Calculated properties

A substitutional Mo impurity at the Cr site (Mo_Cr) (site 2 of 4) in Ta3Cr8Ga [P3m1] (1 of 24 replaced) was studied in r²SCAN-L, where its N(E) within ~0.4 eV of E_F equals 0.818 states/eV per atom. Within r²SCAN+SOC, a neutral Pd-on-In antisite (next to 7 Pd and 1 Pt) in PtPd3In4 [R-3m] (32-atom cell) is found to have a N(E) within ~0.4 eV of E_F of 0.340 states/eV per atom. Neutral Al on the Ru site (Al_Ru) (8-fold site) in Ru3PtAl4 [R-3m] (32-atom supercell) was studied in LAK, where its N(E) within ~0.4 eV of E_F equals 0.183 states/eV per atom. A substitutional Si impurity at the As site (Si_As) in Sc4AsS2 [P21/m] (1 of 4 replaced) was studied in DFT (PBEsol) (remark: doubtful: it relaxed to a cell whose proportions differ from the given one's by over 8%), where its N(E) within ~0.4 eV of E_F equals 0.594 states/eV per atom.